Computed values

Au (Fm-3m), Au vacancy at the top of the slip by 1/6[11-2] on (111) | DFT (r2SCAN) | V_rel (far from the fault): -7.0 Å³
Mo3Al (No. 223), H in an interstitial position, another low-energy configuration, H with 4 neighboring Mo, 1.75 Å from the closest Mo site of the perfect crystal | DFT (r2SCAN) (remark: rough, from a coarse k-mesh) | Ω_rel: 3.5 Å³
elemental rhodium (No. 225), Cl in an interstitial position, most stable position, Cl coordination: 6 Rh | DFT (r2SCAN) (remark: rough, from a coarse k-mesh) | Ω_rel: 20.7 Å³
4H-carborundum (No. 186), Au in an interstitial position, most stable configuration on the diffusion path | DFT (PBEsol) (remark: a rival form or path lies close; not checked against measurements) | relaxation volume ΔV_rel of the -1 charge state, Fermi energy at the valence band edge: 20.6 Å³ | relaxation volume in charge state -1 with the Fermi level at the conduction band minimum: 20.4 Å³
β-trisilicon tetranitride (No. 176), native N interstitial, most stable geometry for each charge state | DD-r2SCAN (remark: not checked against measurements) | relaxation volume ΔV_rel of the -1 charge state, Fermi energy at the valence band edge: 7.3 Å³ | relaxation volume in charge state -1 with the Fermi level at the conduction band minimum: 5.1 Å³ | gradient of formation energy against tensile biaxial strain, (001) plane, charge -1, p-type limit (EF at VBM): -180 meV/% | minimum ∂E_form/∂ε over orientations, uniaxial tension along [100] with lateral relaxation, charge state -1, Fermi level at Ev: -210 meV/% | max. dE_f/dε over orientations (uniaxial stress ∥ [100], tensile ε > 0, q = -1, EF = E_VBM): 62 meV/%
indium gallium zinc oxide (No. 10), pair made of substitutional N on the O site and substitutional N on the O site, ordered cations, ground-state configuration in each charge state | hybrid DFT (HSE06) (remark: not checked against measurements) | relaxation volume ΔV_rel of the -1 charge state, Fermi energy at the valence band edge: 3.7 Å³ | relaxation volume in charge state -1 with the Fermi level at the conduction band minimum: 0.1 Å³
OsAl (No. 221), substitutional N (N_Al) in the off-centre configuration | DFT (r2SCAN) | Ω_rel (supercell size: 216 sites): -1.4 Å³ | shortest defect–Al distance: 1.94 angstrom | Δr(N), displacement of the defect atom from the site centre: 1.37 angstrom | QTAIM charge of the N defect atom: -1.35 e
zinc blende ZnS, substitutional Ge on the Zn site, most stable geometry for each charge state | DD-r2SCAN (remark: not checked against measurements) | relaxation volume ΔV_rel of the +1 charge state, Fermi energy at the valence band edge: 10.1 Å³ | relaxation volume in charge state +1 with the Fermi level at the conduction band minimum: 20.0 Å³ | gradient of formation energy against tensile biaxial strain, (001) plane, charge +1, p-type limit (EF at VBM): -40 meV/% | strain derivative of the defect formation energy under uniaxial tension along [110], charge state +1, Fermi level at the VBM: -21 meV/%
hcp Co (P63/mmc), Ni on Co's site | RPBE (remark: this method missed its lab check) | Ω_rel: 0.0 Å³ | strain derivative of the formation energy under tensile biaxial strain in the (001) plane: -4 meV/% | formation energy change per unit tensile strain under [100] uniaxial stress: -1 meV/%
zinc blende Si0.5Ge0.5, substitutional Mn on the Si site, chemically ordered alloy, most stable configuration at every charge state | DD-r2SCAN (remark: not checked against measurements) | relaxation volume ΔV_rel of the -2 charge state, Fermi energy at the valence band edge: 7.8 Å³ | relaxation volume in charge state -2 with the Fermi level at the conduction band minimum: 13.1 Å³ | gradient of formation energy against tensile biaxial strain, (001) plane, charge -2, p-type limit (EF at VBM): -55 meV/% | strain derivative of the defect formation energy under uniaxial tension along [110], charge state -2, Fermi level at the VBM: -26 meV/%
Pd2Al3 (P-3m1), off-center O on Pd's site | DFT (r2SCAN) | Ω_rel (supercell size: 180 sites): -1.1 Å³ | shortest defect–Al distance: 1.78 angstrom | Δr(O), displacement of the defect atom from the site centre: 1.25 angstrom | QTAIM charge of the O defect atom: -1.83 e
diamond cubic elemental silicon (No. 227), pair made of a C substitutional and an As substitutional, most stable geometry for each charge state | DFT (r2SCAN) (remark: the pair may not be bound) | Ω_rel at q = 0: -15.8 Å³ | rate of change of formation energy with (001) in-plane biaxial tensile strain at charge 0: 121 meV/% | rate of change of the formation energy with uniaxial-stress tensile strain along [110], q = 0, lowest value over orientations: 1 meV/% | highest slope of formation energy vs. tensile strain among defect orientations, uniaxial stress along [110], charge 0: 112 meV/%
rock salt titanium(III) nitride (No. 225), pair made of a Ti vacancy and substitutional Au on the Ti site, most stable configuration on the diffusion path | RPBE (remark: not checked against measurements) | Ω_rel: 8.6 Å³
baddeleyite-type hafnium(IV) oxide, pair made of substitutional N on the O site and substitutional Al on the Hf site, most stable geometry for each charge state | DD-r2SCAN (remark: not checked against measurements) | relaxation volume ΔV_rel of the +2 charge state, Fermi energy at the valence band edge: -2.2 Å³ | relaxation volume in charge state +2 with the Fermi level at the conduction band minimum: 0.3 Å³ | gradient of formation energy against tensile biaxial strain, (001) plane, charge +2, p-type limit (EF at VBM): -72 meV/% | strain derivative of the defect formation energy under uniaxial tension along [100], charge state +2, Fermi level at the VBM: -23 meV/%
alpha-elemental tantalum, Zr substitutional | RPBE (remark: the same calculation in PBEsol missed its lab check) | Ω_rel: 4.0 Å³ | strain derivative of the formation energy under tensile biaxial strain in the (110) plane: -46 meV/% | formation energy change per unit tensile strain under [100] uniaxial stress: -11 meV/%
ruthenium monoaluminide (No. 221), bound B–vacancy pair, with the vacancy on the Ru site,, B with 7 Ru and 1 Al neighbors, one Al leaving its site to form the antisite Al_Ru | DFT (r2SCAN) (remark: rough, from a coarse k-mesh) | Ω_rel: -3.8 Å³
disilicon dinitride oxide (No. 36), pair made of an O vacancy and an O vacancy, most stable geometry for each charge state | DD-r2SCAN (remark: not checked against measurements) | Ω_rel at q = 0: -17.9 Å³ | rate of change of formation energy with (001) in-plane biaxial tensile strain at charge 0: 466 meV/% | strain derivative of the defect formation energy under uniaxial tension along [100], charge state 0: 337 meV/%
diplatinum silicide (No. 139), Pt on the Si site | DFT (r2SCAN) | Ω_rel (supercell size: 96 sites): 7.8 Å³ | Bader net charge of the platinum atom in the antisite defect: -0.13 e
Ag (Fm-3m), Li on Ag's site | DFT (r2SCAN) (remark: the same calculation in PBEsol missed its lab check) | Ω_rel: -2.4 Å³ | strain derivative of the formation energy under tensile biaxial strain in the (111) plane: 17 meV/% | formation energy change per unit tensile strain under [100] uniaxial stress: 2 meV/%
CuAl2 (I4/mcm), B migration by the interstitial mechanism, at the highest saddle for diffusion in three dimensions, B next to 2 Al and 2 Cu | DFT (r2SCAN) (remark: rough, from a coarse k-mesh) | Ω_rel: 12.7 Å³
molybdenum (No. 229), vacancy | DFT (r2SCAN) | Ω_rel (supercell size: 108 sites): -6.0 Å³ | formation vibrational entropy: 0.8 k_B
C11b moly disilicide, substitutional Sb on the Mo site | DFT (r2SCAN) (remark: not checked against measurements) | Ω_rel: 15.3 Å³ | strain derivative of the formation energy under tensile biaxial strain in the (001) plane: -431 meV/% | formation energy change per unit tensile strain under [100] uniaxial stress: -164 meV/%
RuSi (Pm-3m), Al on Ru's site | DFT (r2SCAN) | Ω_rel (supercell size: 216 sites): 3.8 Å³ | shortest defect–Si distance: 2.59 angstrom | QTAIM charge of the Al defect atom: 2.18 e
HfZrO4 (Pc), Mg on Hf's site next to interstitial H, an ordered alloy, in its lowest form at each charge | hybrid DFT (HSE06) (remark: the pair may not be bound; not checked against measurements) | relaxation volume ΔV_rel of the -3 charge state, Fermi energy at the valence band edge: 6.2 Å³ | relaxation volume in charge state -3 with the Fermi level at the conduction band minimum: 1.0 Å³ | gradient of formation energy against tensile biaxial strain, (001) plane, charge -3, p-type limit (EF at VBM): -44 meV/% | strain derivative of the defect formation energy under uniaxial tension along [100], charge state -3, Fermi level at the VBM: 64 meV/%
wurtzite AlN (P63mc), Cd on Al's site, in its lowest form at each charge | hybrid DFT (HSE06) (remark: not checked against measurements) | relaxation volume ΔV_rel of the -1 charge state, Fermi energy at the valence band edge: 10.4 Å³ | relaxation volume in charge state -1 with the Fermi level at the conduction band minimum: 3.4 Å³ | gradient of formation energy against tensile biaxial strain, (001) plane, charge -1, p-type limit (EF at VBM): -300 meV/% | strain derivative of the defect formation energy under uniaxial tension along [100], charge state -1, Fermi level at the VBM: -106 meV/%
zinc-blende AlAs (F-43m), interstitial H, in the lowest form on its migration path | hybrid DFT (HSE06) (remark: not checked against measurements) | relaxation volume ΔV_rel of the +1 charge state, Fermi energy at the valence band edge: 10.6 Å³ | relaxation volume in charge state +1 with the Fermi level at the conduction band minimum: 7.3 Å³
iridium (No. 225), H in an interstitial position, another low-energy configuration, H with 4 neighboring Ir, 1.67 Å from the closest Ir site of the perfect crystal | DFT (r2SCAN) (remark: rough, from a coarse k-mesh) | Ω_rel: 3.8 Å³
alpha-quartz silicon(IV) oxide (No. 154), substitutional Sc on the Si site, most stable geometry for each charge state | DFT (r2SCAN) (remark: not checked against measurements) | relaxation volume ΔV_rel of the -1 charge state, Fermi energy at the valence band edge: 22.1 Å³ | relaxation volume in charge state -1 with the Fermi level at the conduction band minimum: 7.2 Å³ | gradient of formation energy against tensile biaxial strain, (001) plane, charge -1, p-type limit (EF at VBM): -100 meV/% | minimum ∂E_form/∂ε over orientations, uniaxial tension along [100] with lateral relaxation, charge state -1, Fermi level at Ev: -67 meV/% | max. dE_f/dε over orientations (uniaxial stress ∥ [100], tensile ε > 0, q = -1, EF = E_VBM): 9 meV/%
magnesium monoxide (No. 225), substitutional B on the Mg site, most stable geometry for each charge state | hybrid DFT (HSE06) (remark: not checked against measurements) | Ω_rel at q = 0: 2.6 Å³
zinc blende gallium monophosphide, Ga vacancy, most stable geometry for each charge state | hybrid DFT (HSE06) (remark: not checked against measurements) | relaxation volume ΔV_rel of the -2 charge state, Fermi energy at the valence band edge: -10.4 Å³ | relaxation volume in charge state -2 with the Fermi level at the conduction band minimum: -4.0 Å³ | gradient of formation energy against tensile biaxial strain, (001) plane, charge -2, p-type limit (EF at VBM): 65 meV/% | minimum ∂E_form/∂ε over orientations, uniaxial tension along [110] with lateral relaxation, charge state -2, Fermi level at Ev: 12 meV/% | max. dE_f/dε over orientations (uniaxial stress ∥ [110], tensile ε > 0, q = -2, EF = E_VBM): 52 meV/%
W (Pm-3n), H migration by the interstitial mechanism, at the highest saddle for diffusion in three dimensions, H next to 3 W | DFT (r2SCAN) (remark: rough, from a coarse k-mesh) | Ω_rel: 2.6 Å³
hcp Ru (P63/mmc), Al on Ru's site next to a vacancy of Ru, in the lowest form on its migration path | RPBE (remark: a rival form or path lies close; the same calculation in PBEsol missed its lab check) | Ω_rel: -3.1 Å³